Calculated properties

Cs2LiInCl6 [No. 225], at a pressure of 1 GPa
functional: DFT-PBEsol
calculated smallest direct gap: 2.902 eV